Compound  Symmetry  Theory  Nearest neighbours (Pt–Si) [Å]  Nearest neighbours (Ag–Si) [Å]  Nearest neighbours (Ba–Si) [Å]
Ba2Pt3AgSi4  P-4m2  r2SCAN  2.51  2.58  3.34